gaseous Hf(NMe2)4, name: tetrakis(dimethylamido)hafnium (TDMAH)
functional: ωB97M-V without VV10//ωB97X-D3(BJ)
molecular dipole moment: 0.00 D

free pair of neutral nitrogen and rhodium atoms, lowest electronic state found, positive if the Rh end is positive
functional: scalar-relativistic r2SCAN
dipole moment at R = 1 Å: -3.64 D
dipole moment at R = 1.1 Å: -2.74 D
dipole moment at R = 1.2 Å: -1.80 D
dipole moment at R = 1.3 Å: -0.86 D
dipole moment at R = 1.4 Å: 0.99 D
dipole moment at R = 1.5 Å: 1.63 D

gaseous RuBr4, name: ruthenium tetrabromide
functional: ωB97M-V without VV10//ωB97X-D3(BJ)
molecular dipole moment: 0.00 D

free pair of neutral ruthenium and bismuth atoms, lowest electronic state found, positive if the Bi end is positive
functional: scalar-relativistic r2SCAN
dipole moment at R = 0.4 Å: -0.95 D
dipole moment at R = 0.45 Å: -3.98 D
dipole moment at R = 0.5 Å: -6.03 D
dipole moment at R = 0.6 Å: 3.21 D
dipole moment at R = 0.7 Å: 3.96 D
dipole moment at R = 0.8 Å: 3.07 D

gaseous SnFCl3
functional: PBE0-D3(BJ)
dipole moment μ: 1.15 D
HOMO level: -9.95 eV
calculated frontier orbital energy gap: 6.73 eV
ZPE correction to the electronic energy: 14.8 kJ/mol
S° at T = 298 K: 366 J/(mol K)
strongest infrared absorption peak, harmonic wavenumber: 412 1/cm

gaseous AuCl(C2H4)
functional: PBE0-D3(BJ)
dipole moment μ: 5.71 D
HOMO level: -7.57 eV
calculated frontier orbital energy gap: 5.75 eV
ZPE correction to the electronic energy: 145.3 kJ/mol
S° at T = 298 K: 323 J/(mol K)
strongest infrared absorption peak, harmonic wavenumber: 365 1/cm

an isolated pair of neutral Nb and Ba atoms, lowest electronic state found, positive if the Ba end is positive
functional: scalar-relativistic r2SCAN
dipole moment at R = 2.4 Å: 4.10 D
dipole moment at R = 2.6 Å: 2.24 D

gaseous MoO2FI
functional: ωB97X-D3(BJ)
molecular dipole moment: 1.53 D

gaseous CaBr2
functional: PBE0-D3(BJ)
dipole moment μ: 0.01 D
HOMO level: -7.89 eV
calculated frontier orbital energy gap: 5.67 eV
ZPE correction to the electronic energy: 3.5 kJ/mol
S° at T = 298 K: 307 J/(mol K)
strongest infrared absorption peak, harmonic wavenumber: 355 1/cm

gaseous Ta(vinyl)F4, name: tetrafluoro(vinyl)tantalum
functional: ωB97M-V without VV10//ωB97X-D3(BJ)
molecular dipole moment: 2.11 D

gaseous HfCl4, name: hafnium tetrachloride
functional: ωB97M-V without VV10//ωB97X-D3(BJ)
molecular dipole moment: 0.00 D

free pair of neutral yttrium and gold atoms, lowest electronic state found, positive if the Au end is positive
functional: scalar-relativistic r2SCAN
dipole moment at R = 0.35 Å: -1.66 D
dipole moment at R = 0.4 Å: -4.91 D
dipole moment at R = 0.45 Å: -2.14 D
dipole moment at R = 0.5 Å: -0.15 D
dipole moment at R = 0.6 Å: -3.27 D
dipole moment at R = 0.7 Å: -6.84 D

free pair of neutral potassium and lanthanum atoms, lowest electronic state found, positive if the La end is positive
functional: scalar-relativistic r2SCAN
dipole moment at R = 2 Å: -1.94 D
dipole moment at R = 2.2 Å: -2.35 D
dipole moment at R = 2.4 Å: -2.96 D
dipole moment at R = 2.6 Å: -3.57 D
dipole moment at R = 2.8 Å: -4.08 D
dipole moment at R = 3 Å: -4.47 D

gaseous Zr(OtBu)4
functional: PBE0-D3(BJ)
dipole moment μ: 0.11 D
HOMO level: -7.36 eV
calculated frontier orbital energy gap: 7.01 eV
ZPE correction to the electronic energy: 1315.2 kJ/mol
S° at T = 298 K: 836 J/(mol K)
strongest infrared absorption peak, harmonic wavenumber: 1068 1/cm

free pair of neutral potassium and mercury atoms, lowest electronic state found, positive if the Hg end is positive
functional: scalar-relativistic r2SCAN
dipole moment at R = 0.3 Å: 3.20 D
dipole moment at R = 0.35 Å: 0.67 D
dipole moment at R = 0.4 Å: 2.66 D
dipole moment at R = 0.45 Å: 0.08 D
dipole moment at R = 0.5 Å: -1.54 D
dipole moment at R = 0.6 Å: -4.22 D

gaseous S(OH), name: hydroxosulfur
functional: ωB97M-V without VV10//ωB97X-D3(BJ)
molecular dipole moment: 1.63 D

free pair of neutral helium and mercury atoms, lowest electronic state found, positive if the Hg end is positive
functional: scalar-relativistic r2SCAN
dipole moment at R = 0.1 Å: -0.09 D
dipole moment at R = 0.125 Å: -0.07 D
dipole moment at R = 0.15 Å: -0.07 D
dipole moment at R = 0.2 Å: -0.11 D
dipole moment at R = 0.25 Å: -0.17 D
dipole moment at R = 0.3 Å: -0.23 D

free pair of neutral indium and tungsten atoms, lowest electronic state found, positive if the W end is positive
functional: scalar-relativistic r2SCAN
dipole moment at R = 0.9 Å: 4.38 D
dipole moment at R = 1 Å: 0.45 D
dipole moment at R = 1.1 Å: 0.85 D
dipole moment at R = 1.2 Å: 1.01 D
dipole moment at R = 1.3 Å: 2.32 D
dipole moment at R = 1.4 Å: 3.15 D

gaseous MoCl3, name: molybdenum trichloride
functional: ωB97M-V without VV10//ωB97X-D3(BJ)
molecular dipole moment: 0.00 D

gaseous BH2(CO), name: carbonyldihydridoboron
functional: ωB97M-V without VV10//ωB97X-D3(BJ)
molecular dipole moment: 0.02 D

gaseous Al(nacnac)3, nacnac: N,N'-dimethyl-2,4-pentanediiminato
functional: PBE0-D3(BJ)
dipole moment μ: 0.13 D
HOMO level: -4.97 eV
calculated frontier orbital energy gap: 4.43 eV
ZPE correction to the electronic energy: 1542.5 kJ/mol
S° at T = 298 K: 798 J/(mol K)
strongest infrared absorption peak, harmonic wavenumber: 1631 1/cm

gaseous TeO2Br2, name: dibromodioxotellurium
functional: ωB97M-V without VV10//ωB97X-D3(BJ)
molecular dipole moment: 3.12 D

free pair of neutral sodium and titanium atoms, lowest electronic state found, positive if the Ti end is positive
functional: scalar-relativistic r2SCAN
dipole moment at R = 0.9 Å: 0.88 D
dipole moment at R = 1 Å: -0.35 D
dipole moment at R = 1.1 Å: -0.51 D
dipole moment at R = 1.2 Å: -0.29 D
dipole moment at R = 1.3 Å: -0.58 D
dipole moment at R = 1.4 Å: -0.41 D

gaseous Zr(SH)4
functional: PBE0-D3(BJ)
dipole moment μ: 0.00 D
HOMO level: -7.90 eV
calculated frontier orbital energy gap: 5.44 eV
ZPE correction to the electronic energy: 90.7 kJ/mol
S° at T = 298 K: 437 J/(mol K)
strongest infrared absorption peak, harmonic wavenumber: 357 1/cm

gaseous SiH(NHtBu), name: (tert-butylamido)hydridosilicon
functional: ωB97M-V without VV10//ωB97X-D3(BJ)
molecular dipole moment: 2.26 D

gaseous GaO, name: gallium monoxide
functional: ωB97M-V without VV10//ωB97X-D3(BJ)
molecular dipole moment: 3.87 D

free pair of neutral silver and tantalum atoms, lowest electronic state found, positive if the Ta end is positive
functional: scalar-relativistic r2SCAN
dipole moment at R = 1.5 Å: 2.43 D
dipole moment at R = 1.6 Å: 2.21 D
dipole moment at R = 1.8 Å: 1.62 D
dipole moment at R = 2 Å: 1.43 D
dipole moment at R = 2.2 Å: 1.16 D
dipole moment at R = 2.4 Å: 1.03 D

gaseous Fe(EtCp)2
functional: PBE0-D3(BJ)
dipole moment μ: 0.51 D
HOMO level: -5.70 eV
calculated frontier orbital energy gap: 5.52 eV
ZPE correction to the electronic energy: 744.6 kJ/mol
S° at T = 298 K: 488 J/(mol K)
strongest infrared absorption peak, harmonic wavenumber: 3126 1/cm

free pair of neutral titanium and indium atoms, lowest electronic state found, positive if the In end is positive
functional: scalar-relativistic r2SCAN
dipole moment at R = 0.25 Å: 0.17 D
dipole moment at R = 0.3 Å: 1.77 D
dipole moment at R = 0.35 Å: 1.53 D
dipole moment at R = 0.4 Å: 1.70 D
dipole moment at R = 0.45 Å: 1.72 D
dipole moment at R = 0.5 Å: -0.28 D

gaseous Pt(CO)3(NH3), name: amminetricarbonylplatinum
functional: ωB97M-V without VV10//ωB97X-D3(BJ)
molecular dipole moment: 4.55 D

free pair of neutral iron and silver atoms, lowest electronic state found, positive if the Ag end is positive
functional: scalar-relativistic r2SCAN
dipole moment at R = 2.2 Å: -0.24 D

gaseous F2
functional: PBE0-D3(BJ)
permanent dipole moment: 0.00 D
HOMO energy: -11.63 eV
calculated HOMO-LUMO gap (E<sub>LUMO</sub> − E<sub>HOMO</sub>): 8.30 eV
zero-point correction: 6.6 kJ/mol
standard-state entropy at 298 K: 202 J/(mol K)